We ran r2SCAN+rVV10 on CaMgC (calcium magnesium carbide) in P4/nmm, no. 129 and found that its energy of formation is 0.17 eV/atom.

We ran DFT (r2SCAN) on Ag44O15 in P-42m and found that its energy of formation is -0.10 eV/atom.

When CdInBr3 (cadmium indium bromide) in Pnma, no. 62 is calculated with r2SCAN+rVV10, the energy of formation is -0.89 eV/atom.

When TlBa2NbO6 in Fm-3m is calculated with hybrid DFT (HSE06), the energy of formation is -2.40 eV/atom.

When the Na-Ba-Tl compound NaBaTl7 in P-6m2, no. 187 is calculated with DFT (r2SCAN), the energy of formation is -0.20 eV/atom.

We ran DFT (r2SCAN) on KLiBe2F6 (potassium lithium beryllium fluoride) in I4, no. 79 and found that its energy of formation is -3.37 eV/atom.

We ran DFT (r2SCAN) on Cs2AgSnBr4Cl2 in I4/mmm and found that its energy of formation is -1.38 eV/atom.

When Cs2SeF6 in P-3m1 is calculated with r2SCAN+rVV10, the energy of formation is -2.46 eV/atom.

We ran DFT (r2SCAN) on HfRe2Si (hafnium rhenium silicide) in Fm-3m, no. 225 and found that its energy of formation is -0.12 eV/atom.

When TlAsTe2 in R-3m is calculated with r2SCAN+rVV10, the energy of formation is -0.12 eV/atom.

We ran r2SCAN+D4 on Ta2O3(C2O4)2 in Cmmm and found that its energy of formation is -1.89 eV/atom.

We ran DFT (r2SCAN) on YNiSb2 in P4/nmm and found that its energy of formation is -0.75 eV/atom.

When As1 O6 Sb3 in P-1, no. 2 is calculated with r2SCAN+rVV10, the energy of formation is -1.40 eV/atom.

We ran DFT (r2SCAN) on NaTaN2 (sodium tantalum nitride) in R-3m, no. 166 and found that its energy of formation is -1.10 eV/atom.

We ran rev-vdW-DF2 on Al2 Br3 I3 in P31m, no. 157 and found that its energy of formation is -0.85 eV/atom.

We ran r2SCAN+D4 on Br1 Cd2 Cl4 Li1 in P3m1, no. 156 and found that its energy of formation is -1.49 eV/atom.